| Formula | Case | Theory | Remark | Defect-to-electrode electron transfer (Bader charge analysis) | Charge state of the Si atom by Bader charge partitioning [e] |
|---|---|---|---|---|---|
| Si_Hf in the TiN(001)–m-HfO₂(010)–TiN(001) capacitor stack with 3.7 surplus O per nm² | interface #1, 3.6 Å from the electrode's outermost atomic layer, in the monoclinic phase of HfO₂, CN = 6 (O), 9.4×10¹³/cm² | hybrid DFT (HSE06) | one site in one model | 0.08 | 3.29 |